First-principles data

With r²SCAN+rVV10, we obtain for a freestanding TiO2 thin film with (001) surfaces and 7 cation layers derived from the orthorhombic α-PbO2-type structure (Pbcn) (Miller indices referred to a 4.5 × 5.5 × 4.9 Å cell, clean surface) (remark: not checked against measurements; the k-mesh can miss a band edge) an ionization energy averaged over both surfaces of 7.25 eV, a mean electron affinity of the two faces of 4.33 eV and a calculated bandgap energy (counting any surface states) of 2.91 eV.
Calculations on a (100)-cut slab of B1-MgO (Fm-3m) with 8 cationic layers and vacuum on both sides (2×2 cell, with 1 × (3 O replaced by 2 N) on each face per 35 Å² cell) with r²SCAN+rVV10 (remark: the same calculation in HSE06 missed its lab check; the k-mesh can miss a band edge) yield an IP (bulk VBM, average of both sides) of 6.62 eV.
With r²SCAN+rVV10, we obtain for a freestanding HfO2 membrane with (011) faces and 4 cation layers, derived from the polar oIII polymorph (Pca2_1) (polar axis: c, supercell: 1x2, area: 74 Å², O²⁻ moved from − face to + face: 1 per supercell, face signs: as-cut polarization) (remark: not checked against measurements; the film left that phase as it relaxed, and what it became depends on the search; the k-mesh can miss a band edge) an ionization energy I at the face with positive polarization charge of 6.62 eV, an ionization energy (IE) at the face with negative polarization charge of 5.82 eV, an electron affinity of the positive polar surface of 2.63 eV, an electron affinity χ of the negatively poled surface of 1.82 eV and a calculated bandgap energy (counting any surface states) of 3.99 eV.
With r²SCAN+rVV10, we obtain for a free-standing (011) film of 8 cation layers cut from polar orthorhombic (Pca21) Hf0.5Zr0.5O2 (polar axis c, Hf and Zr in alternate planes, with 5 H2O taken up on each face per 37 Å² cell) (remark: not checked against measurements; some molecules are loosely bound and turn easily; sensitive to the arrangement of H; the k-mesh can miss a band edge) an ionization energy I at the face with positive polarization charge of 4.32 eV, an ionization energy (IE) at the face with negative polarization charge of 7.08 eV, an electron affinity of the positive polar surface of 1.19 eV, an electron affinity χ of the negatively poled surface of 3.95 eV and a calculated bandgap energy (counting any surface states) of 3.13 eV.
With r²SCAN+rVV10, we obtain for free-standing wz-AlN(11-20) (bulk space group P6_3mc, thickness of 10 cation layers) (after adsorption of 1 HCl per 27 Å² on each of the two surfaces) (remark: not checked against measurements; sensitive to the arrangement of H; the k-mesh can miss a band edge) an ionization energy averaged over both surfaces of 7.07 eV, a mean electron affinity of the two faces of 3.62 eV and a calculated bandgap energy (counting any surface states) of 3.45 eV.
With HSE06 on r²SCAN+rVV10 geometries, we obtain for an m-ZrO2 (001) slab in vacuum (P21/c, 6 cation layers) (each face losing 2 O per 27 Å² and gaining 2 F for every O lost) (remark: not checked against measurements; the k-mesh can miss a band edge) an ionization energy averaged over both surfaces of 10.27 eV, a mean electron affinity of the two faces of 4.87 eV and a calculated bandgap energy (counting any surface states) of 5.41 eV.
Calculations on a self-standing CeO2(110) film of 8 cationic layers derived from the bulk Fm-3m fluorite structure (after adsorption of 6 H2O per 42 Å² on each of the two surfaces) with one-shot HSE06 on r²SCAN+rVV10 orbitals and geometries (remark: not checked against measurements; some molecules are loosely bound and turn easily; sensitive to the arrangement of H; the k-mesh can miss a band edge) yield an ionization energy averaged over both surfaces of 7.64 eV.